Calculated properties

DFT-PBEsol predicts that W5GeSi2 (space group Ima2) (+1.2% biaxial strain in the (100) plane) (remark: doubtful: the average over energy may be far from the value at the Fermi level itself, and can even change the other way) has a near-Fermi-level density of states (DOS, window half-width ≈ 0.4 eV) of 0.563 states/eV per atom.

MS2 predicts that Li2Cd5 (space group P4/mbm) (in the Li2Sn5 lattice) (remark: doubtful) has a near-Fermi-level density of states (DOS, window half-width ≈ 0.4 eV) of 0.348 states/eV per atom.

DFT-PBE gives Nb2CN (space group P4/nmm) (remark: doubtful) a near-Fermi-level density of states (DOS, window half-width ≈ 0.4 eV) of 0.461 states/eV per atom.

DFT-PBE gives W2MoO9 (space group P4/mmm) a near-Fermi-level density of states (DOS, window half-width ≈ 0.4 eV) of 0.104 states/eV per atom.

DFT-PBEsol predicts that MnGa4 (space group Im-3m) (under biaxial strain of -1.2% in the (001) plane) (remark: doubtful) has a near-Fermi-level density of states (DOS, window half-width ≈ 0.4 eV) of 0.376 states/eV per atom and a strain-induced change in total energy of 3.228 meV atom⁻¹.

DFT-PBEsol gives cubic CoSe2 (uniaxial strain ε = -1% along [111]) a near-Fermi-level density of states (DOS, window half-width ≈ 0.4 eV) of 0.718 states/eV per atom, a strain-induced change in total energy of 0.891 meV atom⁻¹ and a uniaxial normal stress (compression negative) of -1.798 GPa.

LAK gives WCu5 (space group P6322) (pressure: 12 GPa) a near-Fermi-level density of states (DOS, window half-width ≈ 0.4 eV) of 0.548 states/eV per atom.

DFT-PBEsol gives Fe (space group I4/mmm) (+3.38% shear deformation between [110] and [001]) a near-Fermi-level density of states (DOS, window half-width ≈ 0.4 eV) of 1.341 states/eV per atom and a maximum atom-resolved spin moment of 1.632 μB. When unstrained Fe (γ, Fm-3m) is measured, the ordered moment is 0.7 μB (for Fe, neutron diffraction).

DFT-PBEsol predicts that K4Bi3 (space group Cmcm) has a near-Fermi-level density of states (DOS, window half-width ≈ 0.4 eV) of 0.403 states/eV per atom.

DFT-PBE predicts that PbGeC14 (space group Imm2) has a near-Fermi-level density of states (DOS, window half-width ≈ 0.4 eV) of 0.130 states/eV per atom.

r²SCAN+D3(BJ) gives C14 SrMg2 (space group P63/mmc) a near-Fermi-level density of states (DOS, window half-width ≈ 0.4 eV) of 0.671 states/eV per atom.

DFT-PBEsol gives V4AlC3 MAX phase (under biaxial strain of +4.5% in the (0001) plane) a near-Fermi-level density of states (DOS, window half-width ≈ 0.4 eV) of 0.572 states/eV per atom.

DFT-PBEsol predicts that Pt3In2 (space group P63/mmc) (uniaxial strain ε = -2.25% along [0001]) has a near-Fermi-level density of states (DOS, window half-width ≈ 0.4 eV) of 0.201 states/eV per atom, a strain-induced change in total energy of 6.297 meV atom⁻¹ and a uniaxial normal stress (compression negative) of -4.896 GPa.

DFT-PBEsol gives WCr2B3 (space group Amm2) a near-Fermi-level density of states (DOS, window half-width ≈ 0.4 eV) of 0.635 states/eV per atom.

DFT-PBEsol predicts that MgHg2CoO4 (space group Cm) has a near-Fermi-level density of states (DOS, window half-width ≈ 0.4 eV) of 0.432 states/eV per atom and a maximum atom-resolved spin moment of 2.235 μB.

DFT (r2SCAN) predicts that Mo3W5N8 (space group P-3m1) (remark: doubtful: the cells may differ in a second way, such as a distortion that only some of them made, so their differences needn't come from the stated change) has a near-Fermi-level density of states (DOS, window half-width ≈ 0.4 eV) of 0.419 states/eV per atom.